Calculated properties

Calculations on ZnAc2O4 [I4/mmm] (-0.5% biaxial strain parallel to (001)) with r²SCAN yield a volume per atom of 14.8 A^3/atom.